Simulation summary

alumina, Al primary knock-on atom (PKA), α-Al2O3 structure type, 6 coordinating O atoms, supercell of 190 atoms at 0 K, launched along [1 -0.1 -0.9 0.02] with 88.7 eV of kinetic energy, 42° from the vector to a coordinating atom, Al atom 2.8 Å ahead lying 0.5 Å off the recoil line, individual trajectory
functional: r2SCAN molecular dynamics
E_pot(t = 3.13 fs) − E_pot(perfect crystal): 8.56 eV
E_pot(t = 4.98 fs) − E_pot(perfect crystal): 19.67 eV
E_pot(t = 7.49 fs) − E_pot(perfect crystal): 33.53 eV
E_pot(t = 11.15 fs) − E_pot(perfect crystal): 39.11 eV
E_pot(t = 16.17 fs) − E_pot(perfect crystal): 26.57 eV
E_pot(t = 24.49 fs) − E_pot(perfect crystal): 44.08 eV

an isolated pair of neutral Si and Kr atoms, lowest electronic state found, relative to the separate atoms
functional: scalar-relativistic MP2
remark: not checked against measurements
energy relative to the separated atoms at R = 0.5 Å: 1050.3 eV
energy relative to the separated atoms at R = 0.6 Å: 594.7 eV
energy relative to the separated atoms at R = 0.7 Å: 355.3 eV
energy relative to the separated atoms at R = 0.8 Å: 228.4 eV
energy relative to the separated atoms at R = 0.9 Å: 154.5 eV
energy relative to the separated atoms at R = 1 Å: 107.1 eV

Cl2 adsorbed at the bare (-111) face of monoclinic HfO2, not dissociated, surface concentration 0.76E14 cm-2
functional: ωB97M-V//r2SCAN+rVV10
remark: not checked against measurements; at best metastable, as a reacted form is lower in r2SCAN+rVV10
adsorption energy, negative when adsorption is favourable: -0.51 eV

amorphous In-Ga-Zn oxide (In:Ga:Zn = 3:1:2), Zn atom (bonded to 4 O; to 5 O without the defect; 3.05 Å from the defect) at an O vacancy holding one H (charge +1; as H on metal; the missing O was bonded to 2 In and 2 Zn; nearest metals Zn at 1.9 Å, In at 2.1 Å, In at 2.9 Å, Zn at 3.1 Å and Ga at 3.1 Å)
functional: HSE06 on r2SCAN geometries
remark: such values missed their lab check; a learned potential made the glass
C_Q (e²qQ/h) of ⁶⁷Zn: 33.3 MHz